{"formula": "orthorhombic Zr2S (100)", "sg": "Pnnm", "xc": "the study of adsorption in HSE06 (starting from r2SCAN's structures)", "adsorption energy of H by HSE06 [eV]": -1.50}
{"formula": "cubic Mo4AlSe8", "sg": "F-43m", "xc": "DFT (r2SCAN)", "theoretical band gap [eV]": 0.3}
{"formula": "hexagonal WZnN2", "sg": "P63/mmc", "xc": "DFT (r2SCAN)", "density [g/cm³]": 11.71, "energy above competing phases [meV/atom]": 35, "cohesive energy [eV/atom]": 5.17}
{"formula": "La8V7WO32", "sg": "P1", "case": "(111) surface", "xc": "DFT (r2SCAN)", "surface energy [J/m2]": 0.6}
{"formula": "AgCu2PTe4", "sg": "I-42m", "case": "(110) surface", "xc": "r2SCAN+rVV10", "remark": "perhaps lowered by a distortion", "surface energy [J/m2]": 0.5}
{"formula": "tetragonal HgMgS2", "sg": "I-42d", "xc": "DFT (r2SCAN)", "net moment [μB/atom]": 0.0}
{"formula": "La3Mo4O16F", "sg": "P-1", "xc": "hybrid DFT (HSE06)", "energy of formation [eV/atom]": -2.7}
{"formula": "cubic perovskite TaSrO3", "xc": "DFT (r2SCAN)", "density [g/cm³]": 8.02, "energy above competing phases [meV/atom]": 73, "cohesive energy [eV/atom]": 6.75, "states at Fermi level [per eV per atom]": 0.22}
{"formula": "orthorhombic Ca2PO3N", "sg": "Pnma", "xc": "G0W0 from r2SCAN", "theoretical excess of the least direct gap over the band gap by G0W0, before the exciton [eV]": 0.00}
{"formula": "Li2SrSe2", "sg": "P-3m1", "xc": "r2SCAN's harmonic phonons, and in part a learned potential's expansion of a structure that it relaxed and DFT didn't", "zero-point shift of the gap, with r2SCAN's phonons [meV]": -158, "shift of the gap at 300 K from the static crystal's, with r2SCAN's phonons [meV]": -239, "change of the gap with temperature near 300 K, with r2SCAN's phonons [meV/K]": -0.464}
{"formula": "orthorhombic UK2OS3 (001)", "sg": "Immm", "xc": "DFT (r2SCAN)", "surface energy [J/m2]": 0.1}
{"formula": "triclinic VZr3Ba2F20", "sg": "P1", "xc": "DFT (r2SCAN)", "theoretical band gap [eV]": 1.1}